Formula  Symmetry  System  Functional  Remark  Result
HfZrO4  Pc  Sc on Hf's site next to a vacancy of O, on the O site with 2 Hf + 2 Zr neighbours at a mean 2.19 Å, net spin 1 μB at charge -2 and 0 μB at charge -3, in a metastable form at charge -3  DFT (r2SCAN)  the pair isn't bound at some charges; one charge would lose its carrier to a band; such barriers missed their lab check, and real ones can be far lower  classical barrier for electron capture at charge state -2 (configuration-coordinate diagram) 0.29 eV
4H-SiC  P63mc  Ge on Si's site next to a vacancy of C, on the hexagonal site of Si and the quasi-cubic site of C, net spin 0 μB at charge 0 and 1 μB at charge -1, in a metastable form at charge -1  hybrid DFT (HSE06)  such barriers missed their lab check, and real ones can be far lower  classical barrier for electron capture at charge state 0 (configuration-coordinate diagram) 0.00 eV; Eb (Marcus), electron capture, q = 0 0.00 eV; Eb (Marcus), hole capture, q = -1 2.17 eV